First-principles data

crystal	system	functional	remark	result
an interstitial O2 molecule in amorphous In-Zn oxide (In:Zn = 1:3)	mean over sites beside voids	r2SCAN	a learned potential made the glass; not checked against measurements, and a related check on crystals missed	effective correlation energy U 0.39 eV
interstitial H near the orthorhombic Hf₀.₅Zr₀.₅O₂(100)/amorphous Al₂O₃ interface	1.4 Å into the orthorhombic Hf0.5Zr0.5O2 from interface 1, bonded to 1 O + 1 Zr at charge +1, bonded to 2 Hf + 1 Zr at charge -2	HISS	one site in one model; the H stays a proton, with its electrons on the stack's own atoms; the same calculation in HSE06 missed its lab check	Hubbard U of the defect level, U_eff, with q = 0 as the middle charge state -2.93 eV; Hubbard U of the defect level, U_eff, with q = -1 as the middle charge state 3.48 eV
oxygen vacancy (V_O) close to the interface of ZnO(11-20) with amorphous Al₂O₃	5.6 Å into the ZnO from interface 2, at a site bonded to 4 Zn	HISS	one site in one model; the same calculation in HSE06 missed its lab check	Hubbard U of the defect level, U_eff, with q = +1 as the middle charge state -0.51 eV
interstitial H near the interface of pseudomorphic In0.5Ga0.5As on InP(001)	1.1 Å into the InP from interface 1, bonded to 1 P at charge +1, bonded to 2 In at charge -1	TASK	one site in one model; its depth differs with its charge; the same calculation in HSE06 missed its lab check	Hubbard U of the defect level, U_eff, with q = 0 as the middle charge state -0.68 eV
N_O near the SiO₂/Si₃N₄ interface	0.3 Å into the amorphous SiO2 from interface 2, at a site bonded to 2 Si	r2SCAN	one site in one model; the same calculation in HSE06 missed its lab check	Hubbard U of the defect level, U_eff, with q = 0 as the middle charge state 1.89 eV
interstitial H near the nitrided SiO₂/4H-SiC(11-20) interface	4.9 Å into the amorphous SiO2 from interface 2, bonded to 1 O at charge +1, bonded to 1 Si at charge -1	HISS	one site in one model; its depth differs with its charge; the same calculation in HSE06 missed its lab check	Hubbard U of the defect level, U_eff, with q = 0 as the middle charge state -0.89 eV
an Al vacancy near the interface of pseudomorphic Al0.5Ga0.5N on GaN(0001)	6.0 Å into the Al0.5Ga0.5N from interface 2, the N face, (000-1), of GaN against Al0.5Ga0.5N, at a site bonded to 4 N	TASK	one site in one model; the defect moves or rebonds away from this site; not converged with the cell's size; a broken-symmetry spin state; the same calculation in HSE06 missed its lab check	Hubbard U of the defect level, U_eff, with q = +2 as the middle charge state -0.73 eV
interstitial O near the interface of amorphous HfO2 on amorphous InGaZnO4	3.2 Å into the amorphous HfO2 from interface 2, bonded to 1 Hf + 1 O at charge +2, bonded to 1 Ga + 2 In + 1 Zn at charge -2	r2SCAN	one site in one model; the defect moves or rebonds away from this site; not converged with the cell's size; its depth differs with its charge; the same calculation in HSE06 missed its lab check	Hubbard U of the defect level, U_eff, with q = -1 as the middle charge state -1.56 eV
vacant Ge site near the interface between a SiO₂ layer and the underlying Si₀.₇₅Ge₀.₂₅(110) held at the in-plane lattice constant of Si	4.6 Å into the Si0.75Ge0.25 from interface 2, at a site bonded to 4 Si	TASK	one site in one model; a nearby site is lower; a lower state of another sort isn't counted; includes a wider rearrangement of the stack; the carrier is trapped on other atoms nearby; its rebonding leaves an atom further out short of a bond; the same calculation in HSE06 missed its lab check	Hubbard U of the defect level, U_eff, with q = -1 as the middle charge state -3.24 eV
V_Ga near the HfO₂/(0001)-oriented GaN interface	1.6 Å into the GaN from interface 2, the N face, (000-1), of GaN against HfO2, at a site bonded to 4 N	r2SCAN	one site in one model; includes a wider rearrangement of the stack; not converged with the cell's size; the same calculation in HSE06 missed its lab check	Hubbard U of the defect level, U_eff, with q = +2 as the middle charge state 0.59 eV; Hubbard U of the defect level, U_eff, with q = +1 as the middle charge state 0.39 eV; Hubbard U of the defect level, U_eff, with q = 0 as the middle charge state 0.50 eV; Hubbard U of the defect level, U_eff, with q = -1 as the middle charge state 0.58 eV; Hubbard U of the defect level, U_eff, with q = -2 as the middle charge state -1.33 eV
Ga-site vacancy close to the interface of SiO₂ on the polar Al₀.₂₅Ga₀.₇₅N faces	3.2 Å into the Al0.25Ga0.75N from interface 1, the metal face, (0001), of Al0.25Ga0.75N against SiO2, at a site bonded to 4 N	HISS	one site in one model; the same calculation in HSE06 missed its lab check	Hubbard U of the defect level, U_eff, with q = -1 as the middle charge state 0.41 eV
interstitial O₂ in amorphous Ga-Zn-O (Ga:Zn = 1:2)	at a site beside a void where it rests at charge 0 as a triplet O2 molecule, with O bonded to Zn at 2.46 Å, and O bonded to Zn at 2.36 Å	HSE06 (relaxed in HSE06)	a learned potential made the glass; not checked against measurements, and a related check on crystals missed; one site in one model	effective correlation energy U 0.52 eV
V_O defect in the interface region of SiO₂ on GaN(1-100)	5.4 Å into the amorphous SiO2 from interface 1, at a site bonded to 2 Si	TASK	one site in one model; the same calculation in HSE06 missed its lab check	Hubbard U of the defect level, U_eff, with q = +1 as the middle charge state -1.49 eV
an O vacancy near the interface of amorphous Al2O3 on monolayer MoS2	4.8 Å into the amorphous Al2O3 from interface 2, at a site bonded to 3 Al	HSE06+D3(BJ)	one site in one model; a lower structure may be missing; this method missed its lab check	Hubbard U of the defect level, U_eff, with q = +1 as the middle charge state 0.05 eV
N occupying the oxygen site in amorphous 3:1:1 In-Ga-Zn oxide	mean over sites	HSE06 (relaxed in HSE06)	a learned potential made the glass; not checked against measurements, and a related check on crystals missed	effective correlation energy U -0.11 eV
interstitial H near the interface of amorphous La2O3 on amorphous SiO2	1.6 Å into the amorphous La2O3 from interface 2, bonded to 1 La + 1 O at charge +1, bonded to 3 La at charge -1	HSE06	one site in one model; the H stays a proton, with its electrons on the stack's own atoms; this method missed its lab check	Hubbard U of the defect level, U_eff, with q = 0 as the middle charge state -1.91 eV
H interstitial near the interface of fully strained In₀.₅Ga₀.₅P on GaAs(001)	7.1 Å into the GaAs from interface 1, bonded to 1 As + 1 Ga at charge +1, bonded to 1 Ga at charge -1	TASK	one site in one model; the same calculation in HSE06 missed its lab check	Hubbard U of the defect level, U_eff, with q = 0 as the middle charge state -0.87 eV
an O vacancy near the interface of amorphous HfO2 on monolayer WS2	6.1 Å into the amorphous HfO2 from interface 2, at a site bonded to 3 Hf	r2SCAN+rVV10	one site in one model; a nearby site is lower; a lower state of another sort isn't counted; not converged with the cell's size; a lower structure may be missing; the same calculation in HSE06 missed its lab check	Hubbard U of the defect level, U_eff, with q = +1 as the middle charge state -0.53 eV
a Ga vacancy near the interface of pseudomorphic Al0.25Ga0.75N on GaN(0001)	1.0 Å into the Al0.25Ga0.75N from interface 2, the N face, (000-1), of GaN against Al0.25Ga0.75N, at a site bonded to 4 N	HISS	one site in one model; a broken-symmetry spin state; the same calculation in HSE06 missed its lab check	Hubbard U of the defect level, U_eff, with q = 0 as the middle charge state 0.20 eV
interstitial fluorine near the interface between amorphous HfO₂ and the underlying amorphous InGaZn₄O₇	0.4 Å into the amorphous InGaZn4O7 from interface 2, bonded to 2 Hf at charge +1, bonded to 1 Hf at charge -1	HISS	one site in one model; includes a wider rearrangement of the stack; involves a charge at which the stack's own anions bond to each other; the defect moves or rebonds away from this site; not converged with the cell's size; its depth differs with its charge; the same calculation in HSE06 missed its lab check	Hubbard U of the defect level, U_eff, with q = 0 as the middle charge state -1.85 eV
interstitial O in the near-interface region of the Al₂O₃/As-terminated In₀.₅Ga₀.₅As(001) system	0.2 Å into the In0.5Ga0.5As from interface 1, the upper As-terminated (001) face of In0.5Ga0.5As against Al2O3, bonded to 1 Al + 1 As at charge +2, bonded to 1 Al + 1 As at charge 0	HISS	one site in one model; includes a wider rearrangement of the stack; the same calculation in HSE06 missed its lab check	Hubbard U of the defect level, U_eff, with q = +1 as the middle charge state 0.13 eV
N on O's site in amorphous Ga-Zn oxide (Ga:Zn = 1:1)	mean over sites	HSE06 (relaxed in HSE06)	a learned potential made the glass; not checked against measurements, and a related check on crystals missed	effective correlation energy U 0.35 eV
V_O defect in the interface region of Al₂SiO₅ on GaN(0001)	3.3 Å into the amorphous Al2SiO5 from interface 2, the N face, (000-1), of GaN against Al2SiO5, at a site bonded to 1 Al + 1 Si	HSE06	one site in one model; a nearby site is lower; a lower state of another sort isn't counted; includes a wider rearrangement of the stack; a lower structure may be missing; this method missed its lab check	Hubbard U of the defect level, U_eff, with q = +1 as the middle charge state -1.61 eV
V_O close to the interface of SiO₂ with unstrained Si₀.₂₅Ge₀.₇₅(001)	3.1 Å into the amorphous SiO2 from interface 1, at a site bonded to 2 Si	TASK	one site in one model; not converged with the cell's size; the same calculation in HSE06 missed its lab check	Hubbard U of the defect level, U_eff, with q = +1 as the middle charge state -1.78 eV